Calculated properties

moly disilicide (MoSi2) [I4/mmm], manganese diffusing by the vacancy mechanism, substituting for Mo, as a complex with a vacant Mo site / RPBE on r2SCAN geometries / μ(Mn) at the transition state 0 μB
amorphous indium gallium oxide with an atomic In:Ga ratio of 3:1, O atom (bonded to 1 In and 2 Ga; 3.66 Å from the defect) at an O vacancy holding two H (charge +2; as one H on metal and a hydroxyl; the missing O was bonded to 3 In and 1 Ga; nearest metals In at 2.1 Å, Ga at 2.2 Å, In at 2.2 Å, In at 2.5 Å and In at 3.4 Å) / LAK on r2SCAN geometries (remark: such values missed their lab check; a learned potential made the glass) / C_Q(¹⁷O) 4.64 MHz
Si•(Si₂Ge) dangling bond near the HfO2/SiO2/Si0.75Ge0.25(001) interface with the Si0.75Ge0.25 held to the Si in-plane lattice, 0.4 Å into the Si0.75Ge0.25 from interface 1, the upper (001) face of Si0.75Ge0.25 against SiO2, total charge 0, reaction: Si-H + H2O → Si-OH + H2 / RPBE (remark: one path at one site in one model; more than one step, with one saddle converged; not checked against measurements) / ΔE_TS relative to a lone neutral passivated DB and H2O gas 1.73 eV
beta-Si3N4 [P63/m], Al on Si's site next to a vacancy of N, on the N site with 3 Si neighbours at a mean 1.73 Å, net spin 0 μB at charge 0 and 1 μB at charge -1 / HSE06 / configuration-coordinate difference ΔQ between the q = 0 and q = -1 equilibrium geometries 2.59 amu^½ Å / ΔR_max between charge states 0 and -1 0.33 angstrom
GaN in the NaCl (B1) structure containing 4.17% iron on the metal sites, unstressed, disorder represented by a single Ga46Fe2N48 quasirandom cell / r²SCAN (remark: the same calculation in r2SCAN+rVV10 missed its lab check) / total energy relative to the wurtzite structure 914.0 meV per formula unit
gas-phase dissociative electron attachment e⁻ + WOCl4(NCMe) → WCl4(NCMe)⁻ (rearranged) + O, NCMe: acetonitrile / B2GP-PLYP-D3(BJ)//ωB97X-D3(BJ) (remark: not checked against measurements) / thermochemical threshold at 0 K 3.83 eV
bare RuO2(110), ordered monolayer of the amine C12H27N (R-NH2 → RNH2*, R = dodecyl), 2.55 molecules per nm², 1 per cell / rev-vdW-DF2 (remark: this kind of calculation missed its lab check; r2SCAN+rVV10's magnetism here may be an artefact; without spin, though the layer may be magnetic) / height of the monolayer's topmost atom above that of the uncoated surface, excluding hydrogen atoms 7.7 angstrom
bare InP(110) surface, surface In atom (bonded to 3 P, and to I of the adsorbate; 0.2 Å below the adsorbate-free surface's top heavy atom; one of 2 alike) beside reacted SiH2I2 (split into H2ISi (on In and P) and I (on In)), adsorbed at an areal density of 0.68/nm² / HSE06 ΔSCF on r2SCAN+rVV10 geometries (remark: its lab check passed, but had no case like this; other products may be lower) / In 3d5/2 core-level shift with respect to the substrate line 0.13 eV